Computed values

crystal & symmetry & system & theory & remark & result \\
\hline
m-HfO2 & - & (Ca_Hf–Nb_Hf) defect complex, charge -2, spin 1/2, about C1 symmetry, nucleus: Nb with 7 O at 1.95 to 2.27 Å, part of the defect and with the most spin & PBEsol on HSE06 geometries & not checked against measurements & quadrupole coupling eQVzz/h of ⁹³Nb -99.0 MHz \\
rutile SnO2 & P42/mnm & Ga on Sn's site next to Nb on Sn's site, charge +1, spin 1/2, about Cs symmetry, nucleus: Nb with 6 O at 1.86 to 2.09 Å, part of the defect, 4.81 Å from the atom with the most spin & PBEsol on HSE06 geometries & not checked against measurements & quadrupole coupling eQVzz/h of ⁹³Nb 47.4 MHz \\
MgO & Fm-3m & Nb on Mg's site, charge +1, spin 1, about D4h symmetry, nucleus: Nb with 6 O at 2.11 to 2.18 Å, part of the defect and with the most spin & HSE06 hybrid DFT & not checked against measurements & quadrupole coupling eQVzz/h of ⁹³Nb 57.1 MHz; field-gradient asymmetry η 0.00 \\